DFT results

| crystal | symmetry | method | remark | energy of mixing from W3S2 and W3Se2 in the I4/mmm structure [meV/atom] |
|---|---|---|---|---|
| W6Se3S | Amm2 | OFR2 | doubtful: it includes the strain energy of another functional's geometry | 24.01 |